Relaxed structures from a DFT study of WC (P-6m2); WC-type structure, in compression along [0001]

They can include metastable forms, forms that only their symmetry keeps from distorting, and reference structures, such as a clean host or a free molecule. Many lattices were held, and may come from another functional.

The crystal (WC), relaxed in r2SCAN with its compressive strain held at 0.8% and its other strains free:
{"group": "P-6m2", "cell": {"a": 2.916, "c": 2.813}, "sites": [["C", "1d", "1/3", "2/3", 0.5], ["W", "1a", 0, 0, 0]]}

The crystal (WC), relaxed in r2SCAN with its compressive strain held at 2% and its other strains free:
{"group": "P-6m2", "cell": {"a": 2.923, "c": 2.779}, "sites": [["C", "1d", "1/3", "2/3", 0.5], ["W", "1a", 0, 0, 0]]}

The crystal (WC), relaxed in r2SCAN with its compressive strain held at 4% and its other strains free:
{"group": "P-6m2", "cell": {"a": 2.935, "c": 2.722}, "sites": [["C", "1d", "1/3", "2/3", 0.5], ["W", "1a", 0, 0, 0]]}

The crystal (WC), relaxed in r2SCAN with its compressive strain held at 6% and its other strains free:
{"group": "P-6m2", "cell": {"a": 2.948, "c": 2.665}, "sites": [["C", "1d", "1/3", "2/3", 0.5], ["W", "1a", 0, 0, 0]]}

The crystal (WC), relaxed in r2SCAN with its compressive strain held at 8% and its other strains free:
{"group": "P-6m2", "cell": {"a": 2.962, "c": 2.609}, "sites": [["C", "1d", "1/3", "2/3", 0.5], ["W", "1a", 0, 0, 0]]}

The crystal (WC), relaxed in r2SCAN with its compressive strain held at 10% and its other strains free:
{"group": "P-6m2", "cell": {"a": 2.979, "c": 2.552}, "sites": [["C", "1d", "1/3", "2/3", 0.5], ["W", "1a", 0, 0, 0]]}

The crystal (WC), relaxed in r2SCAN with its compressive strain held at 12% and its other strains free:
{"group": "P-6m2", "cell": {"a": 2.996, "c": 2.495}, "sites": [["C", "1d", "1/3", "2/3", 0.5], ["W", "1a", 0, 0, 0]]}

The crystal (WC), relaxed in r2SCAN with its compressive strain held at 14% and its other strains free:
{"group": "P-6m2", "cell": {"a": 3.017, "c": 2.439}, "sites": [["C", "1d", "1/3", "2/3", 0.5], ["W", "1a", 0, 0, 0]]}

The crystal (WC), relaxed in r2SCAN with its compressive strain held at 16% and its other strains free:
{"group": "P-6m2", "cell": {"a": 3.042, "c": 2.382}, "sites": [["C", "1d", "1/3", "2/3", 0.5], ["W", "1a", 0, 0, 0]]}

The crystal (WC), relaxed in r2SCAN with its compressive strain held at 20% and its other strains free:
{"group": "P-6m2", "cell": {"a": 3.162, "c": 2.268}, "sites": [["C", "1d", "1/3", "2/3", 0.5], ["W", "1a", 0, 0, 0]]}

The crystal (WC), relaxed in r2SCAN with its compressive strain held at 19% and its other strains free:
{"group": "P-6m2", "cell": {"a": 3.12, "c": 2.297}, "sites": [["C", "1d", "1/3", "2/3", 0.5], ["W", "1a", 0, 0, 0]]}

The crystal (WC), relaxed in r2SCAN with its compressive strain held at 18% and its other strains free:
{"group": "P-6m2", "cell": {"a": 3.084, "c": 2.325}, "sites": [["C", "1d", "1/3", "2/3", 0.5], ["W", "1a", 0, 0, 0]]}

The crystal (WC), relaxed in PBEsol with its compressive strain held at 0.8% and its other strains free:
{"group": "P-6m2", "cell": {"a": 2.904, "c": 2.805}, "sites": [["C", "1d", "1/3", "2/3", 0.5], ["W", "1a", 0, 0, 0]]}

The crystal (WC), relaxed in PBEsol with its compressive strain held at 2% and its other strains free:
{"group": "P-6m2", "cell": {"a": 2.911, "c": 2.771}, "sites": [["C", "1d", "1/3", "2/3", 0.5], ["W", "1a", 0, 0, 0]]}

The crystal (WC), relaxed in PBEsol with its compressive strain held at 4% and its other strains free:
{"group": "P-6m2", "cell": {"a": 2.924, "c": 2.715}, "sites": [["C", "1d", "1/3", "2/3", 0.5], ["W", "1a", 0, 0, 0]]}

The crystal (WC), relaxed in PBEsol with its compressive strain held at 6% and its other strains free:
{"group": "P-6m2", "cell": {"a": 2.937, "c": 2.658}, "sites": [["C", "1d", "1/3", "2/3", 0.5], ["W", "1a", 0, 0, 0]]}

The crystal (WC), relaxed in PBEsol with its compressive strain held at 8% and its other strains free:
{"group": "P-6m2", "cell": {"a": 2.953, "c": 2.602}, "sites": [["C", "1d", "1/3", "2/3", 0.5], ["W", "1a", 0, 0, 0]]}

The crystal (WC), relaxed in PBEsol with its compressive strain held at 10% and its other strains free:
{"group": "P-6m2", "cell": {"a": 2.969, "c": 2.545}, "sites": [["C", "1d", "1/3", "2/3", 0.5], ["W", "1a", 0, 0, 0]]}

The crystal (WC), relaxed in PBEsol with its compressive strain held at 12% and its other strains free:
{"group": "P-6m2", "cell": {"a": 2.987, "c": 2.489}, "sites": [["C", "1d", "1/3", "2/3", 0.5], ["W", "1a", 0, 0, 0]]}

The crystal (WC), relaxed in PBEsol with its compressive strain held at 14% and its other strains free:
{"group": "P-6m2", "cell": {"a": 3.009, "c": 2.432}, "sites": [["C", "1d", "1/3", "2/3", 0.5], ["W", "1a", 0, 0, 0]]}

The crystal (WC), relaxed in PBEsol with its compressive strain held at 16% and its other strains free:
{"group": "P-6m2", "cell": {"a": 3.035, "c": 2.375}, "sites": [["C", "1d", "1/3", "2/3", 0.5], ["W", "1a", 0, 0, 0]]}

The crystal (WC), relaxed in PBEsol with its compressive strain held at 20% and its other strains free:
{"group": "P-6m2", "cell": {"a": 3.154, "c": 2.262}, "sites": [["C", "1d", "1/3", "2/3", 0.5], ["W", "1a", 0, 0, 0]]}

The crystal (WC), relaxed in PBEsol with its compressive strain held at 19% and its other strains free:
{"group": "P-6m2", "cell": {"a": 3.113, "c": 2.291}, "sites": [["C", "1d", "1/3", "2/3", 0.5], ["W", "1a", 0, 0, 0]]}

The crystal (WC), relaxed in PBEsol with its compressive strain held at 18% and its other strains free:
{"group": "P-6m2", "cell": {"a": 3.077, "c": 2.319}, "sites": [["C", "1d", "1/3", "2/3", 0.5], ["W", "1a", 0, 0, 0]]}

The crystal (WC), relaxed in RPBE with its compressive strain held at 0.8% and its other strains free:
{"group": "P-6m2", "cell": {"a": 2.938, "c": 2.834}, "sites": [["C", "1d", "1/3", "2/3", 0.5], ["W", "1a", 0, 0, 0]]}

The crystal (WC), relaxed in RPBE with its compressive strain held at 2% and its other strains free:
{"group": "P-6m2", "cell": {"a": 2.944, "c": 2.8}, "sites": [["C", "1d", "1/3", "2/3", 0.5], ["W", "1a", 0, 0, 0]]}

The crystal (WC), relaxed in RPBE with its compressive strain held at 4% and its other strains free:
{"group": "P-6m2", "cell": {"a": 2.957, "c": 2.743}, "sites": [["C", "1d", "1/3", "2/3", 0.5], ["W", "1a", 0, 0, 0]]}

The crystal (WC), relaxed in RPBE with its compressive strain held at 6% and its other strains free:
{"group": "P-6m2", "cell": {"a": 2.97, "c": 2.686}, "sites": [["C", "1d", "1/3", "2/3", 0.5], ["W", "1a", 0, 0, 0]]}

The crystal (WC), relaxed in RPBE with its compressive strain held at 8% and its other strains free:
{"group": "P-6m2", "cell": {"a": 2.985, "c": 2.629}, "sites": [["C", "1d", "1/3", "2/3", 0.5], ["W", "1a", 0, 0, 0]]}

The crystal (WC), relaxed in RPBE with its compressive strain held at 10% and its other strains free:
{"group": "P-6m2", "cell": {"a": 3.002, "c": 2.571}, "sites": [["C", "1d", "1/3", "2/3", 0.5], ["W", "1a", 0, 0, 0]]}

The crystal (WC), relaxed in RPBE with its compressive strain held at 12% and its other strains free:
{"group": "P-6m2", "cell": {"a": 3.02, "c": 2.514}, "sites": [["C", "1d", "1/3", "2/3", 0.5], ["W", "1a", 0, 0, 0]]}

The crystal (WC), relaxed in RPBE with its compressive strain held at 14% and its other strains free:
{"group": "P-6m2", "cell": {"a": 3.041, "c": 2.457}, "sites": [["C", "1d", "1/3", "2/3", 0.5], ["W", "1a", 0, 0, 0]]}

The crystal (WC), relaxed in RPBE with its compressive strain held at 16% and its other strains free:
{"group": "P-6m2", "cell": {"a": 3.067, "c": 2.4}, "sites": [["C", "1d", "1/3", "2/3", 0.5], ["W", "1a", 0, 0, 0]]}

The crystal (WC), relaxed in RPBE with its compressive strain held at 20% and its other strains free:
{"group": "P-6m2", "cell": {"a": 3.19, "c": 2.286}, "sites": [["C", "1d", "1/3", "2/3", 0.5], ["W", "1a", 0, 0, 0]]}

The crystal (WC), relaxed in RPBE with its compressive strain held at 19% and its other strains free:
{"group": "P-6m2", "cell": {"a": 3.148, "c": 2.314}, "sites": [["C", "1d", "1/3", "2/3", 0.5], ["W", "1a", 0, 0, 0]]}

The crystal (WC), relaxed in RPBE with its compressive strain held at 18% and its other strains free:
{"group": "P-6m2", "cell": {"a": 3.111, "c": 2.343}, "sites": [["C", "1d", "1/3", "2/3", 0.5], ["W", "1a", 0, 0, 0]]}
